Simulation summary

## ordered Ta₀.₅Nb₀.₅MnNi₂ (P4/mmm), uniaxial strain ε = +1% along [001]
optB86b-vdW results
calculated energy gap: 0.00 eV

## Al₆RuRh₅ (Cmmm)
HSE12 results
calculated energy gap: 0.00 eV

## C₃H₅N₉ (P1̄), biaxial ε_∥ = +3%, (001) plane
HSE06+D3 results
calculated energy gap: 4.67 eV

## UPdAs2 (P4/nmm)
hybrid DFT (HSE06) results
calculated energy gap: 0.00 eV

## FeNi₃ (I4/mmm)
MS1 results
calculated energy gap: 0.00 eV

## Y₈Te₃ (R3̄m), 8 GPa
AM05 results
calculated energy gap: 0.00 eV

## ordered La₄BiTe₂Se₀.₅S₀.₅ (C2/m)
BEEF-vdW results
calculated energy gap: 0.00 eV

## Mn3Sn (P63/mmc), +2.4% shear strain between [0001] and [1-100]
HISS results
calculated energy gap: 0.00 eV

## ordered In₀.₂₅Al₀.₇₅Sb₀.₇₅As₀.₂₅ (P3m1), biaxially strained by +2% in the (112̄0) plane, cell otherwise fixed
SCAN results
calculated energy gap: 0.00 eV

## Co₃Ru (P6̄m2)
OFR2 results
calculated energy gap: 0.00 eV

## LiAlSiGeO6 (P2)
PBEsol+D3(BJ) results
calculated energy gap: 4.42 eV

## In₆PAs₅ (C222)
DFT-PBEsol results
calculated energy gap: 0.00 eV

## Pt₂B (Pnnm), 16 GPa
mBEEF results
calculated energy gap: 0.00 eV

## AlInNSb (P2₁/m)
hybrid DFT (HSE06) results
calculated energy gap: 0.00 eV

## In₄IrSc₅ (P4/mmm), biaxially strained by +1% in the (001) plane, cell otherwise fixed
DFT-PBEsol results
calculated energy gap: 0.00 eV

## Ba2SnTe3 (C2/c), +1.5% biaxial strain in the (001) plane
hybrid DFT (HSE06) results
calculated energy gap: 2.30 eV

## NiPdRb₂H₆ (P3̄m1)
BLYP results
remark: doubtful: the gap is so narrow that the bands may be crossed or inverted
calculated energy gap: 0.12 eV

## AlNiCo₂ (Fm3̄m)
PBEsol+SOC results
calculated energy gap: 0.00 eV

## K₂TeBrCl₅ (I4mm), uniaxial strain ε = -1.2% along [100]
GW (G0W0 from r2SCAN) results
calculated energy gap: 3.98 eV

## RuRhCo2Al4 (I4/mmm), -1.5% biaxial strain in the (001) plane
hybrid DFT (HSE06) results
calculated energy gap: 0.00 eV

## WFeO₄ (P1̄)
PBEsol+DMFT results
calculated energy gap: 1.31 eV

## Al₅NiWTi (P2), uniaxial strain ε = -1.5% along [010]
BEEF-vdW results
calculated energy gap: 0.00 eV

## Cl (Cmce), uniaxial strain ε = +1.5% along [100]
GW (G0W0 from HSE06) results
remark: doubtful: the step to a band edge, which was taken from another method's bands, may not hold here
calculated energy gap: 6.97 eV

## BiAlO₃ (C2/m), biaxial ε_∥ = -1%, (001) plane
r2SCAN+D3(BJ) results
calculated energy gap: 2.77 eV

## Pd₃V₄Ti₂ (Fmm2), sheared by +4.5% between the [010] and [001] axes
vdW-DF2 results
calculated energy gap: 0.00 eV

## Ge₉Si₂C (P3m1)
hybrid DFT (HSE06) results
calculated energy gap: 0.00 eV

## MoTa₂S₄Se₂ (P3m1)
r2SCAN+D3(BJ) results
calculated energy gap: 0.00 eV

## Cu₂MgGeSe₄ (I4̄2m)
hybrid DFT (HSE06) results
calculated energy gap: 1.22 eV

## InCs₂Br₅ (P4/mmm)
PBEsol+D3(BJ) results
calculated energy gap: 1.94 eV

## Bi₂PbS₄ (R3̄m), biaxially strained by -3% in the (0001) plane, cell otherwise fixed
GW (G0W0 from r2SCAN) results
calculated energy gap: 1.09 eV

## GaScN2 (P-3m1)
hybrid DFT (HSE06) results
calculated energy gap: 3.10 eV

## C₄H₈N₂O₄ (C2/m), 2 GPa
MN12-SX results
calculated energy gap: 4.53 eV